Calculated properties

Compound	System	Method	Remark	Result
Si(111), with one H on each top Si atom	O atom (in C2H5O2; bonded to H and C) of reacted acetic acid (turned into C2H5O2 (with H from the slab, on Si)), coverage 0.87 per nm²	r2SCAN+rVV10	other products may be lower	bond length O-H 0.97 Å; bond length O-C 1.41 Å; height above the adsorbate-free surface's top heavy atom 2.4 Å
amorphous InGaZnO₄ with 6.9 OH groups/nm²	surface O atom (bonded to H and In, and to Al of the adsorbate; donating an H bond to O; 2.0 Å below the adsorbate-free surface's top heavy atom) beside the adsorbed product of the step O-H* + O-AlMe2* → (O)2AlMe* + CH4 (earlier: AlMe3 monomer binds at O-H and loses Me as CH4), coverage 0.86 per nm²	r2SCAN+rVV10	one small patch, and a learned potential made the glass; the surface is metastable, as it has a lower form; the product may have lower forms	bond length O-H 0.99 Å; bond length O-In 2.31 Å; bond length O-Al (to the adsorbate) 1.83 Å; hydrogen-bond length from H to its acceptor (donated to O) 1.71 Å
(101) face of alpha-cristobalite SiO₂ carrying 4.9 hydroxyls per square nanometre as single silanols	O atom (in Cl2HHfO; bonded to H and Hf; accepting an H bond from O) of the adsorbed product of the step O-HfCl3* + H2O → O-HfCl2(OH)* + HCl (earlier: HfCl4 binds at O-H and loses Cl as HCl), coverage 0.61 per nm²	r2SCAN+rVV10	the product may have lower forms	bond length O-H 0.96 Å; bond length O-Hf 1.99 Å; hydrogen-bond length from H to its acceptor (accepted from O) 1.78 Å; height above the adsorbate-free surface's top heavy atom 1.4 Å
Ru(0001) with one hcp-bound O atom per four top-layer Ru atoms (2×2 periodicity)	O atom (bonded to H and C, and to Ru of the surface; donating an H bond to O) of intact adsorbed MeOH, coverage 0.99 per nm²	r2SCAN+rVV10	-	bond length O-H 0.97 Å; bond length O-C 1.44 Å; bond length O-Ru (to the surface) 2.22 Å; hydrogen-bond length from H to its acceptor (donated to O) 2.17 Å; height above the adsorbate-free surface's top heavy atom 1.0 Å
clean Cu(100)	O atom (bonded to H and C, and to Cu of the surface) of intact adsorbed EtOH, coverage 0.99 per nm²	r2SCAN+rVV10	-	bond length O-H 0.97 Å; bond length O-C 1.45 Å; bond length O-Cu (to the surface) 2.16 Å; height above the adsorbate-free surface's top heavy atom 2.2 Å
bare (010) surface of NiSi (space group Pnma, b < a and b < c)	O atom (bonded to H and C, and to Si of the surface) of intact adsorbed MeOH, coverage 0.89 per nm²	r2SCAN+rVV10	the thin slab distorts; the surface is metastable, as it has a lower form	bond length O-H 1.01 Å; bond length O-C 1.46 Å; bond length O-Si (to the surface) 1.86 Å; height above the adsorbate-free surface's top heavy atom 1.6 Å
pristine TiN (100) facet	O atom (bonded to H and S, and to Ti of the surface) of intact adsorbed MeSO3H, coverage 0.86 per nm²	r2SCAN+rVV10	at best metastable, as a reacted form is lower	bond length O-H 0.98 Å; bond length O-S 1.63 Å; bond length O-Ti (to the surface) 2.40 Å; height above the adsorbate-free surface's top heavy atom 2.3 Å
hydroxylated monoclinic ZrO₂(1̄11) surface (4.5 bridging OH/nm²)	surface O atom (bonded to H and Zr; accepting an H bond from O; 0.8 Å above the adsorbate-free surface's top heavy atom) beside intact adsorbed MeOH, coverage 0.75 per nm²	r2SCAN+rVV10	a bond of the surface opens	bond length O-H 0.96 Å; bond length O-Zr 2.13 Å; hydrogen-bond length from H to its acceptor (accepted from O) 1.45 Å
surface-hydroxylated (0001) α-Al₂O₃ (areal density of bridging OH = 15.3 nm⁻²)	surface O atom (bonded to H and 2 Al, and to N of the adsorbate; donating 2 H bonds to O; level with the adsorbate-free surface's top heavy atom) beside intact adsorbed NH, coverage 0.73 per nm²	r2SCAN+rVV10	at best metastable, as a reacted form is lower	bond length O-H 0.99 Å; shortest bond length O-Al 1.91 Å; longest bond length O-Al 2.09 Å; bond length O-N (to the adsorbate) 1.53 Å; shortest hydrogen-bond length from H to its acceptor (donated to O) 1.99 Å
(0001̄)-oriented 4H-SiC with all top-layer C atoms capped 1:1 by H	O atom (in OH; bonded to H, and to C of the surface) of reacted atomic O (turned into OH (with H from the slab, on C)), coverage 1.02 per nm²	r2SCAN+rVV10	other products may be lower	bond length O-H 0.96 Å; bond length O-C (to the surface) 1.48 Å; height above the adsorbate-free surface's top heavy atom 1.5 Å
amorphous HfO₂ with 6.7 OH groups/nm²	surface O atom (bonded to H and Hf, and to C of the adsorbate; donating an H bond to O; 0.3 Å below the adsorbate-free surface's top heavy atom) beside intact adsorbed acetone, coverage 0.84 per nm²	r2SCAN+rVV10	one small patch, and a learned potential made the glass; a bond of the surface opens	bond length O-H 0.99 Å; bond length O-Hf 2.33 Å; bond length O-C (to the adsorbate) 1.46 Å; hydrogen-bond length from H to its acceptor (donated to O) 1.82 Å
OH-terminated anatase TiO₂(001) (4.7 terminal OH nm⁻²)	O atom (in C6H15O3Ti; bonded to H and Ti; accepting an H bond from O, donating an H bond to O) of the adsorbed product of the step O-Ti(OiPr)3* + H2O → O-Ti(OH)(OiPr)2* + iPrOH (earlier: Ti(OiPr)4 binds at O-H and loses OiPr as iPrOH), coverage 0.78 per nm²	r2SCAN+rVV10	the real surface's full reconstruction is left out; the product may have lower forms	bond length O-H 0.97 Å; bond length O-Ti 1.86 Å; hydrogen-bond length from H to its acceptor (accepted from O) 1.74 Å; hydrogen-bond length from H to its acceptor (donated to O) 2.25 Å; height above the adsorbate-free surface's top heavy atom 1.4 Å
clean Mo(110)	O atom (bonded to H and C, and to Mo of the surface) of intact adsorbed tBuCOOH, coverage 0.89 per nm²	r2SCAN+rVV10	-	bond length O-H 0.97 Å; bond length O-C 1.44 Å; bond length O-Mo (to the surface) 2.23 Å; height above the adsorbate-free surface's top heavy atom 2.2 Å
clean (100) surface of germanium with p(2×2) ordering of buckled dimers	O atom (bonded to H and C, and to Ge of the surface) of intact adsorbed EtOH, coverage 0.78 per nm²	r2SCAN+rVV10	-	bond length O-H 0.97 Å; bond length O-C 1.46 Å; bond length O-Ge (to the surface) 2.12 Å; height above the adsorbate-free surface's top heavy atom 1.3 Å
pristine Cu₂O (111) facet	surface O atom (bonded to H and 3 Cu; 0.1 Å below the adsorbate-free surface's top heavy atom) beside reacted HCl (split into Cl (on Cu) and H (on O)), coverage 0.81 per nm²	r2SCAN+rVV10	another termination may be more stable; the surface is metastable, as it has a lower form; includes a rearrangement of the slab; other products may be lower	bond length O-H 0.97 Å; shortest bond length O-Cu 1.85 Å; longest bond length O-Cu 1.94 Å
Ir(111), with a quarter layer of O in fcc hollows (2×2)	surface O atom (bonded to H and 2 Ir; 0.4 Å above the adsorbate-free surface's top heavy atom) beside the adsorbed product of the step RuCp2 → C10H9Ru* + H* (RuCp2 dissociates at a C-H bond of a ring), coverage 0.98 per nm²	r2SCAN+rVV10	the product may have lower forms	bond length O-H 0.99 Å; shortest bond length O-Ir 2.12 Å; longest bond length O-Ir 2.16 Å
clean W(110)	O atom (bonded to H and C, and to W of the surface; donating an H bond to O) of intact adsorbed hexafluoroacetylacetone (enol), coverage 0.88 per nm²	r2SCAN+rVV10	-	bond length O-H 1.01 Å; bond length O-C 1.45 Å; bond length O-W (to the surface) 2.20 Å; hydrogen-bond length from H to its acceptor (donated to O) 1.59 Å; height above the adsorbate-free surface's top heavy atom 2.2 Å
clean C54 TiSi₂(001) surface	O atom (bonded to H and C, and to Ti of the surface) of intact adsorbed MeOH, coverage 0.64 per nm²	r2SCAN+rVV10	the thin slab distorts; the surface is metastable, as it has a lower form	bond length O-H 0.97 Å; bond length O-C 1.44 Å; bond length O-Ti (to the surface) 2.16 Å; height above the adsorbate-free surface's top heavy atom 2.2 Å
GaAs(110), with one OH on each top Ga and one H on each top As	surface O atom (bonded to H and Ga; level with the surface's top heavy atom; one of 6 alike)	r2SCAN+rVV10	the surface is metastable, as it has a lower form	bond length O-H 0.96 Å; bond length O-Ga 1.82 Å